DFT results

We ran GGA-PBE on Al2AsGa2N3 [P3m1] (+2.4% shear, axes [0001] and [1-100]) and found that its strain-induced change in total energy is 1.325 meV atom⁻¹ and its shear stress is 1.270 GPa.
When AlCuPt2 [P4/mmm] (uniaxially strained by +3% along [110]) is calculated with EAM (force field) (remark: doubtful: it relaxed to a cell whose proportions differ from the given one's by over 8%), the strain-induced change in total energy is 6.409 meV atom⁻¹ and the uniaxial stress σ (positive in tension) is 4.724 GPa.
When ordered Ge0.25Si0.75O2 [C2/m] (under biaxial strain of +2.25% in the (010) plane) is calculated with rigid-ion Morse (force field), the strain-induced change in total energy is 10.20 meV atom⁻¹ and the mean in-plane normal stress in the tension-positive convention is 7.927 GPa.
When Zr2AgC [P63/mmc] (+1% biaxial strain in the (0001) plane, other dimensions held) is calculated with PET-OMat-S (machine-learned potential), the strain-induced change in total energy is 2.899 meV atom⁻¹ and the mean in-plane normal stress in the tension-positive convention is 2.612 GPa.
We ran PET-OMat-S+D3(BJ) (machine-learned potential) on GeSi5N8 [I-4] (+0.8% biaxial strain in the (001) plane) and found that its strain-induced change in total energy is 1.399 meV atom⁻¹ and its mean in-plane normal stress in the tension-positive convention is 2.836 GPa.
When MoTiV4 [F-43m] (uniaxially strained by -0.8% along [001]) is calculated with CHGNet 0.3.0 (machine-learned potential), the strain-induced change in total energy is 0.231 meV atom⁻¹ and the uniaxial stress σ (positive in tension) is -0.610 GPa.
When AlAsGaSb [P3m1] (uniaxially strained by +3.6% along [1-100]) is calculated with r²SCAN, the strain-induced change in total energy is 9.497 meV atom⁻¹ and the uniaxial stress σ (positive in tension) is 3.275 GPa.
We ran PET-OMat-S (machine-learned potential) on hexagonal NiS (under biaxial strain of +1.2% in the (0001) plane) and found that its strain-induced change in total energy is 2.160 meV atom⁻¹ and its mean in-plane normal stress in the tension-positive convention is 2.212 GPa.
When hexagonal graphite (C) ((0001)-plane biaxial strain: +3%, cell clamped out of plane) is calculated with rVV10, the strain-induced change in total energy is 56.49 meV atom⁻¹ and the mean in-plane normal stress in the tension-positive convention is 31.67 GPa.
When Mg6O7Zn [C2/m] (under biaxial strain of +0.5% in the (100) plane) is calculated with rigid-ion Morse (force field), the strain-induced change in total energy is 0.518 meV atom⁻¹ and the mean in-plane normal stress in the tension-positive convention is 1.724 GPa.
When B4CeCo6Y [P6/mmm] (under biaxial strain of +1.5% in the (0001) plane) is calculated with PET-OMat-S (machine-learned potential), the strain-induced change in total energy is 4.122 meV atom⁻¹ and the mean in-plane normal stress in the tension-positive convention is 3.907 GPa.
We ran LDA on hexagonal GaInO3 (under biaxial strain of -4.5% in the (11-20) plane) (remark: doubtful) and found that its strain-induced change in total energy is 39.38 meV atom⁻¹.
We ran PBE+D3(BJ) on zinc-blende AsGa [F-43m] (uniaxially strained by +0.8% along [110]) and found that its strain-induced change in total energy is 0.485 meV atom⁻¹ and its uniaxial stress σ (positive in tension) is 0.850 GPa.
When In3Ga3AlSb7 [R3m] (-3% uniaxial strain along [0001], other dimensions held) is calculated with GGA-PBE, the strain-induced change in total energy is 8.060 meV atom⁻¹ and the uniaxial stress σ (positive in tension) is -2.606 GPa.
When ordered In0.75Al0.25N [Pm] ((001)-plane biaxial strain: +3%, cell clamped out of plane) is calculated with PET-OMAD-S (machine-learned potential), the strain-induced change in total energy is 24.66 meV atom⁻¹ and the mean in-plane normal stress in the tension-positive convention is 8.755 GPa.
When Mg4SSe3 [Pm] (-1.2% uniaxial strain along [001]) is calculated with SevenNet-0 (machine-learned potential), the strain-induced change in total energy is 0.580 meV atom⁻¹ and the uniaxial stress σ (positive in tension) is -0.581 GPa.